a free-standing (011) film of 8 cation layers cut from monoclinic (P21/c) HfO2, with 4 H2O taken up on each face per 37 Å² cell by r²SCAN+rVV10 (remark: not checked against measurements; some molecules are loosely bound and turn easily; sensitive to the arrangement of H) → magnitude of the difference between its faces' vacuum levels 0.01 eV, change in ionisation energy from the bare film (from the bulk band edge, mean of both faces) -1.13 eV
a free-standing (101) film of 4 cation layers cut from anatase (I41/amd) TiO2, 2×1 cell, with 4 HF taken up on each face per 39 Å² cell by PBEsol on r²SCAN+rVV10 geometries (remark: not checked against measurements; some molecules are loosely bound and turn easily; sensitive to the arrangement of H) → magnitude of the difference between its faces' vacuum levels 0.41 eV
slab model of the monoclinic Hf0.5Zr0.5O2 (-101) surface (P21/c, free-standing, 8 cation layers), Hf and Zr in alternate planes, with 3 H2O taken up on each face per 35 Å² cell by r²SCAN on r²SCAN+rVV10 geometries (remark: not checked against measurements; sensitive to the arrangement of H) → magnitude of the difference between its faces' vacuum levels 0.00 eV
slab model of the monoclinic ZrO2 (011) surface (P21/c, free-standing, 8 cation layers), with 3 NH3 taken up on each face per 38 Å² cell by r²SCAN on r²SCAN+rVV10 geometries (remark: not checked against measurements; sensitive to the arrangement of H) → magnitude of the difference between its faces' vacuum levels 0.00 eV